Calculated properties

PW91 gives NiCu₃ (Pm3̄m) a lowest zone-center optical phonon frequency (negative if imaginary) of 187.6 cm^-1.
DFT-PBE gives ScFe6Sn6 (P6/mmm) a volume of 17.1 Å³/atom.